Simulation summary

| Crystal | Case | Functional | Remark | Result |
|---|---|---|---|---|
| CO2 on CO/Ru(0001) at a precoverage of 9.8 CO/nm² | in-plane cell area 1.02 nm² | optB88-vdW//rev-vdW-DF2 | the same calculation in rev-vdW-DF2 missed its lab check on clean surfaces | ΔE_ads (negative for stable adsorption) -0.57 eV |
| SiHCl3 adspecies on the Si termination of NbSi2(10-12) | - | r2SCAN+rVV10//rev-vdW-DF2 | the same calculation in rev-vdW-DF2 missed its lab check; some starts fell apart, so it may be short-lived | ΔE_ads (negative for stable adsorption) -0.40 eV; formation energy E_f with respect to gaseous HCl, SiH4 and H2 -2.94 eV |